| formula | symmetry | case | functional | calculated energy band gap [eV] | lab value |
|---|---|---|---|---|---|
| Cs2KYBr6 | #123 | P4/mmm order with 33% unlike pairs | PBE0 | 4.45 | - |
| HoSH | #187 | on the lattice of HoSeH | PBEsol+SOC | 0.00 | - |
| RbSeO2F | #11 | +1.6% biaxial strain in the (001) plane, other dimensions held | DFT (PBEsol) | 3.37 | - |
| SnGeS3 | - | sheet | DFT (r2SCAN) | 2.40 | - |
| MnNi6Cu | #123 | - | hybrid DFT (HSE06) | 0.00 | - |
| Xe (xenon) | #225 | - | PBE0-1/3 | 8.73 | Xe (solid): band gap 9.3 eV (at normal density) |
| COS | R3m | - | DD-RSH-CAM | 8.32 | - |
| LaY3Ag4O4 | I4mm | +2% biaxial strain in the (100) plane, other dimensions held | DFT (PBEsol) | 0.00 | - |